First-principles data

| Compound | Symmetry | Functional | Result |
|---|---|---|---|
| RbGaAl2Cl8 | R-3 | r2SCAN+rVV10 | electrons per atom (filled shells, Rb 4p) 6.0; band centre from the valence band top (filled shells, Rb 4p) -9.21 eV; electrons per atom (filled shells, Ga 4s) 2.0; band centre from the valence band top (filled shells, Ga 4s) -2.06 eV; electrons per atom (filled shells, Ga 4p) 0.7; electrons per atom (filled shells, Al 3p) 1.5 |
| Ruddlesden-Popper SrLa2Al2O7 | - | r²SCAN | electrons per atom (filled shells, O 2p) 5.0; band centre from the valence band top (filled shells, O 2p) -1.97 eV |
| YScRhCu | No. 216 | r²SCAN | electrons per atom (filled shells, Cu 3d) 9.7; band centre from the Fermi level (filled shells, Cu 3d) -3.30 eV |
| BaPd2In3 | No. 63 | r²SCAN | electrons per atom (filled shells, Ba 5p) 5.9; band centre from the Fermi level (filled shells, Ba 5p) -14.09 eV; electrons per atom (filled shells, Pd 4d) 9.4; band centre from the Fermi level (filled shells, Pd 4d) -3.09 eV; electrons per atom (filled shells, In 5s) 1.2; band centre from the Fermi level (filled shells, In 5s) -5.81 eV |